Simulation summary

1. orthorhombic YScTa2Ga4As4 (space group C222, No. 21), +2% strain along [100], no Poisson relaxation: PBEsol DOS within ~0.4 eV of EF 0.443 states/eV per atom, E_strain 4.244 meV/atom, uniaxial stress (tension positive) 3.790 GPa
2. CdFeOS (space group R3m), -1.5% uniaxial strain along [0001]: PET-OMat-S (machine-learned potential) (remark: doubtful: it relaxed to a cell whose proportions differ from the given one's by over 8%) V/N 15 Å3/atom
3. orthorhombic Ti-Ta-Co-Al compound TiTaCo2Al8 (space group Imm2, No. 44), biaxially strained by +3% in the (001) plane: PBEsol DOS within ~0.4 eV of EF 0.719 states/eV per atom, spin polarization P close to the Fermi level 0.51 %, maximum atom-resolved spin moment 0.108 μ_B, E_strain 17.18 meV/atom, avg. in-plane stress (+ = tension) 6.102 GPa
4. tetragonal lithium lead titanium oxide (Li2PbTiO4) (space group I-4m2, No. 119): PBE unit cell dimension a 4.115 Å, unit-cell parameter c 11.99 Å, theoretical density 5.445 g cm⁻³, mean NN distance 2.088 Å, smallest first-neighbour distance of titanium 1.978 Å, longest Ti bond length in the first coordination shell 2.058 Å
5. hexagonal barium strontium manganese nitride (Ba3Sr3Mn2N6) (space group P-6, No. 174), biaxially strained by +3% in the (0001) plane: PBEsol unit cell dimension a 8.150 Å, unit-cell parameter c 5.211 Å, theoretical density 4.812 g cm⁻³, mean NN distance 2.124 Å, smallest first-neighbour distance of manganese 1.699 Å, longest Mn bond length in the first coordination shell 1.722 Å
6. tetragonal BaCu2PBr (space group I4mm, No. 107): PET-OMAD-S (machine-learned potential) heat of formation -0.8 eV/atom
7. cubic mercuric sulfate (space group F-43m, No. 216): r2SCAN average electron effective mass 0.48 mₑ
8. hexagonal hafnium tantalum nitride (HfTaN2) (space group P-6m2, No. 187): SCAN (remark: doubtful: it includes the strain energy of another functional's geometry) heat of formation -1.5 eV/atom